| Formula | Symmetry | Theory | Result |
|---|---|---|---|
| Ga4Cu2PdBa | R-3m | DFT (r2SCAN) | colour parameter L* 78; colour parameter a* -1; b* coordinate in CIELAB colour space 8; C* (CIELAB color) 8 |
| ZnPd3Y2Ge4 | P-4m2 | DFT (r2SCAN) | V/N 18 A^3/atom |